A 2D form of triclinic NbSe2IBr [P-1] (4-layer) was studied in DFT-LDA, where its conduction band minimum below the vacuum level equals 4.41 eV.